First-principles data

When CHC on Rh(100) is calculated with rev-vdW-DF2, the shortest adsorbate-to-substrate C–Rh bond distance is 2.00 Å, the C–C bond length in the adsorbate is 1.37 Å and the C-H bond length of the adsorbed species is 1.09 Å.